Calculations on electrons in Y7ScO12 (C2/c) with r2SCAN + SOC yield a Seebeck coefficient at 900 K (doping 1e+18 per cm³) of -584 μV/K, a Seebeck coefficient at 900 K (doping 1e+19 per cm³) of -386 μV/K, a Seebeck coefficient at 900 K (doping 1e+20 per cm³) of -198 μV/K and a Seebeck coefficient at 900 K (doping 1e+21 per cm³) of -54 μV/K.

Calculations on mobile electrons in potassium trithiotellurite (No. 14) with r2SCAN + SOC yield a Seebeck coefficient at 900 K (doping 1e+18 per cm³) of -690 μV/K, a Seebeck coefficient at 900 K (doping 1e+19 per cm³) of -491 μV/K, a Seebeck coefficient at 900 K (doping 1e+20 per cm³) of -291 μV/K and a Seebeck coefficient at 900 K (doping 1e+21 per cm³) of -86 μV/K.

With r2SCAN + SOC, we obtain for holes in the valence band of thallous oxalate (No. 14) a Seebeck coefficient at 900 K (doping 1e+18 per cm³) of 795 μV/K, a Seebeck coefficient at 900 K (doping 1e+19 per cm³) of 596 μV/K, a Seebeck coefficient at 900 K (doping 1e+20 per cm³) of 398 μV/K and a Seebeck coefficient at 900 K (doping 1e+21 per cm³) of 201 μV/K.

Calculations on holes in Ca3Si2P4 (P21/c) with r2SCAN + SOC (remark: The undoped crystal's own electrons and holes change the coefficient by 10 μV/K or more up to 10¹⁸ per cm³ at 900 K, and the second set's often at heavier doping and lower temperature too. Those values hang on the gap, and on giving electrons and holes the same relaxation time. r2SCAN usually makes a gap too narrow. HSE06 gives these bands a gap of 1.52 eV) yield a Seebeck coefficient at 900 K (doping 1e+18 per cm³) of 578 μV/K, a Seebeck coefficient at 900 K (doping 1e+19 per cm³) of 410 μV/K, a Seebeck coefficient at 900 K (doping 1e+20 per cm³) of 222 μV/K and a Seebeck coefficient at 900 K (doping 1e+21 per cm³) of 91 μV/K.